Simulation summary

Task: estimate the r²SCAN result for MgNb2O5 in Cmcm.
Answer: ρ_calc 4.269 g/cm³, mean distance to the closest neighbouring atom 1.907 Å, a-axis lattice constant 3.928 Å, unit cell dimension b 10.14 Å, lattice constant c 11.33 Å and average Nb-site bond length (first coordination sphere) 1.754 Å